First-principles data

Compound; Symmetry; System; Method; EA [eV]; measured
Si2CGe(11-20) slab; P3m1; 3.4 Å slab; PBEsol; 4.31; -
hafnium platinum selenide (HfPt2Se6); C2/m; sheet, 1 ML; PBE; 4.48; -
SrSbSe3; R-3; sheet, 2L; HSE06@PBE; 4.40; -
In2PSb; -; (11-20) film, ~9 Å thick ({110} of the parent cubic lattice), outermost Sb replaced by Bi; HSE06; 3.46; -
chalcopyrite AgAlSe2(110) slab; -; 8.5 Å slab; PBEsol; 4.15; -
2H β-GaSe; -; sheet, 4L; PBE+D3(BJ); 4.08; GaSe (phase not stated): electron affinity = 3.35 eV
Al5P3As2; R3m; (11-20) surface, 5.9 Å film; PBE+D3(BJ); 5.08; -
α-cristobalite GeO2(001) slab; P4_12_12; 7.3 Å slab; LDA; 5.71; -